Simulation summary

HfO2(-111) (monoclinic, hydroxylated, 2.3 terminal OH nm⁻² + 2.3 bridging OH nm⁻²), surface Hf atom (bonded to 6 O, and to O of the adsorbate; 1.9 Å below the adsorbate-free surface's top heavy atom; one of 2 alike) beside the adsorbed product of the step Cr(CO)6 → Cr(CO)5* + CO, areal coverage of 0.76 per square nanometer by HSE06 ΔSCF on r²SCAN+rVV10 geometries (remark: its lab check passed, but had no case like this; the product may have lower forms; less sure, as electrons probably drifted into a level that the hole pulls down; less sure for a transition metal in a compound) -> Hf 4f7/2 binding energy shift relative to the substrate peak 0.18 eV